Computed values

formula & space group & method & remark & result \\
\hline
Mn2Au3Sb3 & P4/mmm & r2SCAN+rVV10 & - & maximum local magnetic moment 4.16 μB; magnetisation μ$_{0M}$ 0.00 T; magnitude of the spin polarisation of the Fermi-level density of states 0.00 %; ferromagnetic stabilization energy relative to the lowest competing magnetic order -47 meV per magnetic atom \\
O$_5$Y$_4$ & P2 & r²SCAN & the magnetic order is undecided & maximum local magnetic moment 0.70 μB; magnetisation μ$_{0M}$ 0.02 T; ferromagnetic stabilization energy relative to the lowest competing magnetic order 0.0 meV per magnetic atom \\
RhS$_3$V & R$\bar{3}$ & r2SCAN+rVV10 & - & maximum local magnetic moment 1.56 μB; magnetisation μ$_{0M}$ 0.28 T; magnitude of the spin polarisation of the Fermi-level density of states 87 %; ferromagnetic stabilization energy relative to the lowest competing magnetic order 4 meV per magnetic atom \\
Fe$_2$Ni$_2$O$_9$Se$_2$ & P321 & r2SCAN+U+rVV10 & - & maximum local magnetic moment 3.85 μB; magnetisation μ$_{0M}$ 0.00 T; ferromagnetic stabilization energy relative to the lowest competing magnetic order -137 meV per magnetic atom \\
BiCo$_5$Ti & P3 & r²SCAN & the magnetic order is undecided & maximum local magnetic moment 1.96 μB; magnetisation μ$_{0M}$ 0.88 T; magnitude of the spin polarisation of the Fermi-level density of states 51 %; ferromagnetic stabilization energy relative to the lowest competing magnetic order 0.0 meV per magnetic atom \\
Bi$_2$O$_4$V & P2$_1$/c & r2SCAN+U+rVV10 & the magnetic order is undecided & maximum local magnetic moment 1.48 μB; magnetisation μ$_{0M}$ 0.00 T; magnitude of the spin polarisation of the Fermi-level density of states 0.00 %; ferromagnetic stabilization energy relative to the lowest competing magnetic order -1 meV per magnetic atom \\
Mn$_2$O$_5$Y$_2$ & C2/m & r2SCAN+U & - & maximum local magnetic moment 4.05 μB; magnetisation μ$_{0M}$ 0.00 T; ferromagnetic stabilization energy relative to the lowest competing magnetic order -37 meV per magnetic atom \\
Ni$_2$O$_5$Sn & C2/c & r2SCAN+U+rVV10 & the magnetic order is undecided & maximum local magnetic moment 1.24 μB; magnetisation μ$_{0M}$ 0.29 T; magnitude of the spin polarisation of the Fermi-level density of states 100 %; ferromagnetic stabilization energy relative to the lowest competing magnetic order 0.0 meV per magnetic atom \\
CoGaSn$_{2}$Sb$_{3}$ & P1 & r2SCAN+rVV10 & the magnetic order is undecided & maximum local magnetic moment 0.77 μB; magnetisation μ$_{0M}$ 0.00 T; magnitude of the spin polarisation of the Fermi-level density of states 12 % \\
Ir$_2$O$_7$Ti & P2 & r2SCAN+rVV10 & - & maximum local magnetic moment 0.60 μB; magnetisation μ$_{0M}$ 0.00 T; magnitude of the spin polarisation of the Fermi-level density of states 0.00 %; ferromagnetic stabilization energy relative to the lowest competing magnetic order -17 meV per magnetic atom \\
Fe$_6$H$_3$MnNb$_2$Ta$_4$ & R32 & r²SCAN & the magnetic order is undecided & maximum local magnetic moment 3.01 μB; magnetisation μ$_{0M}$ 0.12 T; magnitude of the spin polarisation of the Fermi-level density of states 11 %; ferromagnetic stabilization energy relative to the lowest competing magnetic order -48 meV per magnetic atom \\
AuNNiO$_5$ & P$\bar{1}$ & r2SCAN+rVV10 & - & maximum local magnetic moment 1.63 μB; magnetisation μ$_{0M}$ 0.00 T; ferromagnetic stabilization energy relative to the lowest competing magnetic order -5 meV per magnetic atom \\